DFT results

C$_{5}$H$_{8}$F$_{4}$N$_{2}$O (C2/c, monoclinic), +0.75% biaxial strain in the (001) plane | PBEsol+D3 | computed smallest direct gap 4.282 eV
ordered In$_{0.6}$Al$_{0.4}$P$_{0.6}$Sb$_{0.4}$ (Imm2, orthorhombic), +1% uniaxial strain along [100], other dimensions held | evGW0@r2SCAN | computed smallest direct gap 1.155 eV
CaInBr$_{3}$ (R3m, rhombohedral) | QSGW | computed smallest direct gap 6.328 eV
C$_{4}$Se$_{6}$ (P2$_{1}$/c, monoclinic) | r2SCAN+D3(BJ) | computed smallest direct gap 1.357 eV
CsTcF6 (R-3m) | hybrid DFT (HSE06) (remark: doubtful: a missing or small moment may come from starting with too little spin, or none) | computed smallest direct gap 2.381 eV
CS$_{2}$ (Pa-3, cubic), at 1.5 GPa | HSE06+D3(BJ) | computed smallest direct gap 3.912 eV | enthalpy relative to the Pnma phase 9.03 meV per atom
Pb$_{4}$SnSe$_{2}$Te$_{3}$ (R3m, rhombohedral) | hybrid DFT (HSE06) | computed smallest direct gap 0.736 eV
cubic Ag$_{3}$PO$_{4}$, +1.6% uniaxial strain along [001] | hybrid DFT (HSE06) | computed smallest direct gap 1.887 eV | median photon energy hν for optical transitions 10.59 eV | E$_{strained}$ − E$_{unstrained}$ 0.490 meV per atom | axial stress under uniaxial loading (tensile positive) 0.789 GPa
ordered HfSe$_{1.25}$S$_{0.75}$ (Pm, monoclinic) | rVV10 | computed smallest direct gap 0.577 eV
ordered Ba$_{5}$N$_{2}$Se$_{0.5}$S$_{1.5}$ (P1, triclinic) | GW (G0W0@r2SCAN) | computed smallest direct gap 1.103 eV
C$_{10}$H$_{12}$P$_{2}$O$_{4}$ (P-1, triclinic) | rVV10 | computed smallest direct gap 3.495 eV
PbTl2Se2O8 (R-3m) | r2SCAN+rVV10 | computed smallest direct gap 4.223 eV
ordered Na$_{0.5}$Li$_{0.5}$TaS$_{2}$ (P-3m1, trigonal) | hybrid DFT (HSE06) | computed smallest direct gap 2.057 eV | hole conductivity effective mass (directional harmonic mean) 0.533 m0 | Hill-averaged shear modulus G$_{H}$ 61.73 GPa | Hill Young's modulus E$_{H}$ 151.0 GPa | elastic constant C$_{11}$ 209.3 GPa | elastic constant C$_{12}$ 54.02 GPa
Zr3S2Se2Te2 (P3m1) | TASK (remark: doubtful: the gap is so narrow that the bands may be crossed or inverted) | computed smallest direct gap 0.365 eV
BaSrPbF$_{6}$ (Imm2, orthorhombic), +2% uniaxial strain along [100], other dimensions held | DFT-PBEsol | computed smallest direct gap 5.147 eV
Sn$_{2}$TiS$_{4}$Se$_{2}$ (P3m1, trigonal) | HSE06+D3 | computed smallest direct gap 1.010 eV